| crystal | symmetry | theory | result |
|---|---|---|---|
| Mo₅SiB₂ (molybdenum borosilicide) | I4/mcm, no. 140 | r2SCAN meta-GGA | unscreened Drude plasma energy 4.79 eV; minimum unscreened ħω_p over polarizations 4.61 eV; plasmonic FOM (−Re ε/Im ε) at 633 nm 0.55; total solar absorptance of an opaque surface 33 %; daylight transmittance of a 10 nm film 28 %; hyperbolic spectral bandwidth Δ(ħω) 0.00 eV |
| SrUTaO6 | P-31c | r2SCAN+U | spacing between the uppermost valence band and the next one of like spin 0.00 eV; energy offset to the valence-band maximum of the other spin channel 1.33 eV |
| PdAuBi2 | P-3m1 | r2SCAN meta-GGA | L* (CIELAB colour) 85; colour parameter a* 2; yellowness (b*) 4; colour coordinate C* (CIELAB) 4 |
| C10H4ClMnO4S | P-1 | r2SCAN+rVV10 | magnitude of CQ(S) 25.8 MHz; highest-frequency S NQR line 14.1 MHz; Vzz(Cl) 34.7 ×10²¹ V/m²; quadrupole asymmetry parameter for chlorine 0.14; magnitude of CQ(Cl) 68.5 MHz; highest-frequency Cl NQR line 34.3 MHz |